First-principles data

According to PET-OMAD-S (machine-learned potential), rock-salt PbSe (Fm-3m) (at 6 GPa) has a shear modulus (Hill average) of 25.40 GPa, a Young's modulus (Hill average) of 68.65 GPa, an elastic constant C11 of 197.7 GPa, an elastic constant C12 of 16.75 GPa, an elastic constant C44 of 6.67 GPa and a Poisson's ratio (Hill average) of 0.351. Measurements on PbSe (Fm-3m) at ambient pressure find a shear modulus of 25.4 GPa, a Young's modulus of 64.8 GPa, a C44 of 15.91 GPa (298 K) and a Poisson's ratio of 0.27 (polycrystal). Measurements on PbSe (rock salt, Fm-3m) at ambient pressure find a C11 of 123.7 GPa (298 K) and a C12 of 19.8 GPa (195.8 K).